Sn(110) on LaYO3(001) was studied in r²SCAN+rVV10, where its interface dipole potential equals 1.28 eV.
Within r²SCAN+rVV10, LaCuOS(001) on SrHfO3(010) is found to have an interface dipole potential of 2.96 eV.
a vertical BiClTe/In2Se3-tet heterostructure of monolayers was studied in r²SCAN+rVV10, where its interface dipole energy equals -0.018 eV.
TiC(100) on In2O3(100) was studied in r²SCAN+rVV10, where its interface dipole potential equals -0.83 eV.
Pt2Te3(0001) on Si(111) was studied in r²SCAN+rVV10, where its interface dipole potential equals -0.02 eV.
Within r²SCAN+rVV10, Nb5Si3(100) on In2O3(100) is found to have an interface dipole potential of -0.96 eV.